HSE06 ΔSCF on r²SCAN+rVV10 geometries predicts that a Cl atom (bonded to Si; accepting an H bond from O) of intact adsorbed SiHCl3 on non-crystalline Al2O3 carrying 7.2 OH per nm² of surface (surface coverage 0.90 nm⁻²) (remark: its lab check passed, but had no case like this; one small patch, and a learned potential made the glass; the surface is metastable, as it has a lower form; at best metastable, as a reacted form is lower; a bond of the surface opens) has a Cl 2p3/2 BE (vs. E_vac of the adsorbate-free surface, one-point calibration to experiment) of 203.61 eV.
ωB97M-V//ωB97X-D3(BJ) predicts that gaseous nacnac (name: the neutral radical of the N,N'-dimethyl-2,4-pentanediiminato ligand) has a cation energy change on optimisation from the neutral molecule's geometry (cation isomerises) of -3.49 eV and an energy of the optimised anion relative to the vertically formed anion of -0.40 eV.